Simulation summary

With r2SCAN, we obtain for Ca2Rh2In [C2/c, no. 15] an interband ε2 (0.5 eV) of 50, an interband ε2 (0.75 eV) of 37, an interband ε2 (1 eV) of 26, an interband ε2 (1.25 eV) of 20, an interband ε2 (1.5 eV) of 20 and an interband ε2 (2 eV) of 19.

Calculations on GdCu4Ag [F-43m, no. 216] with r2SCAN yield an interband ε2 (3 eV) of 9.2 and an interband ε2 (5 eV) of 6.9.

With r2SCAN, we obtain for Sr2Au3In6 [P-62m, no. 189] a volume of 26.0 Å³/atom.

With r2SCAN, we obtain for CaCuO2 [C2/m, no. 12] a hole mass (along b) of 1.1 m_e and a hole mass (at 5° from c) of 19 m_e.